DFT results

clean monoclinic HfO2(-111) surface, surface Hf atom (bonded to 6 O, and to O of the adsorbate; 1.1 Å below the adsorbate-free surface's top heavy atom; one of 3 alike) beside the adsorbed product of the step Ti(OiPr)4 → Ti(OiPr)3* + OiPr*, adsorbed at a surface density of 0.76 × 10¹⁴ per cm² by HSE06 ΔSCF on r2SCAN+rVV10 geometries (remark: its lab check passed, but had no case like this; its calibration, in a metal, may not carry over; the product may have lower forms; less sure for a transition metal in a compound) -> Hf 4f7/2 binding energy (referenced to the vacuum level of the adsorbate-free surface, calibrated to one measured line) 21.53 eV